First-principles data

Formula & Case & Theory & Remark & Mean Bader charge of added H bonded to 1 O [e] & Average H–O distance for added H with 1 bonded O neighbours [angstrom] \\
\hline
initially bare monoclinic HfO2(-111), after adsorbing 5.3 HF per nm² & 1.31 nm² cell & r2SCAN+rVV10 & a rebuilt layer, which a real surface needn't reach & 0.64 & 0.978 \\